r²SCAN run on Rh5ZnGa6 in No. 71 finished: real part of the dielectric constant at a wavelength of 633 nm = 4.1, imaginary dielectric function ε2(633 nm) = 12
r²SCAN run on Sc4SiTe2Se in P2/m finished: ⟨ε2^inter⟩ (800–2500 nm) = 7.9
r²SCAN run on Ca6N3IBr2 in No. 164 finished: me* in the ab plane = 0.58 mₑ, electron effective mass along c = 0.67 mₑ
r²SCAN+rVV10 shifted to the HSE06 gap run on C12H6F2N2O4Zn in No. 43 finished: refractive index along the a axis at 589 nm = 1.76, index of refraction for b-polarized light (589 nm) = 1.85, c-axis refractive index at 589 nm = 1.63
r²SCAN run on anatase-type SnO2 in I41/amd finished: C11 = 322 GPa, C12 = 79.3 GPa, C13 = 122 GPa, C33 = 214 GPa, C44 = 40.3 GPa, C66 = 42.1 GPa
r²SCAN run on Sr6Au5 in Immm finished: unscreened free-electron (Drude) plasma energy = 3.40 eV, smallest eigenvalue of the unscreened plasma frequency tensor = 2.90 eV, lowest plasmon excitation energy = 9.75 eV, plasmonic FOM (−Re ε/Im ε) at 633 nm = 1.4, percentage of solar radiation absorbed by an opaque slab = 36 %, visible transmittance T_vis at a film thickness of 10 nm = 65 %
r²SCAN run on YAg6O8Cl in No. 225 finished: main component Vzz of the EFG tensor at Ag = 4.08 ×10²¹ V/m², η of the EFG at Ag = 0.87, main component Vzz of the EFG tensor at Y = 0.00 ×10²¹ V/m², main component Vzz of the EFG tensor at Cl = 0.00 ×10²¹ V/m², main component Vzz of the EFG tensor at O = -12.0 ×10²¹ V/m², η of the EFG at O = 0.00
r²SCAN+rVV10 run on NaNpH2Cl8 in No. 2 finished: average atomic basin volume of sodium from Bader analysis = 9.2 Å^3, average atomic basin volume of neptunium from Bader analysis = 16.9 Å^3, average atomic basin volume of hydrogen from Bader analysis = 4.2 Å^3, average atomic basin volume of chlorine from Bader analysis = 33.0 Å^3